With DFT (PBE), we obtain for Si<sub>2</sub>GeSn [P3m1] (+1.6% uniaxial deformation along [11-20], cell otherwise fixed) a density of states within about 0.2 eV of the Fermi level of 0.048 states/eV per atom, an energy relative to the unstrained cell of 2.296 meV/atom and a uniaxial stress, positive in tension of 1.832 GPa.